When an extra Cl atom in amorphous Ta75Si25 (mean over cells, without zero-point energy) is calculated with r²SCAN (remark: not checked against measurements; for H in metallic glasses such barriers are mostly above the measured ones; a learned potential made the glass), the activation energy for permeation per atom relative to Cl2 gas is 3.15 eV.
When an extra C atom in amorphous Mo2C (in one cell, at the highest saddle of the easiest endless path, with nearby atoms C 1.41, Mo 2.02, Mo 2.11, Mo 2.22, Mo 2.32, Mo 2.46 Å away, without zero-point energy) is calculated with RPBE on rescaled r²SCAN geometries (remark: not checked against measurements; exchange with the host's own atoms wasn't searched, and may be easier; for H in metallic glasses such barriers are mostly above the measured ones; a learned potential made the glass), the activation energy of permeation per atom, from diamond is 2.26 eV.
When an extra B atom in amorphous Ti42Si8N50 (in one cell, at the highest saddle of the easiest endless path, with nearby atoms N 1.50, N 1.55, Ti 2.24, Ti 2.44, Ti 2.44, Ti 2.46, Ti 2.83 Å away, without zero-point energy) is calculated with r²SCAN (remark: not checked against measurements; an unconverged hop may be higher; for H in metallic glasses such barriers are mostly above the measured ones; a learned potential made the glass), the effective permeation barrier per atom, relative to α-rhombohedral B is 1.96 eV and the activation energy for diffusion is 3.16 eV.
We ran r²SCAN on an excess hydrogen atom in a-W64B20N16 (single cell, highest saddle point on the lowest-barrier percolation path, W neighbors at 1.74, 1.79 and 1.86 Å, no ZPE correction) (remark: not checked against measurements; for H in metallic glasses such barriers are mostly above the measured ones; a learned potential made the glass) and found that its activation energy for permeation per atom relative to H2 gas is 1.05 eV and its activation energy for diffusion is 1.14 eV.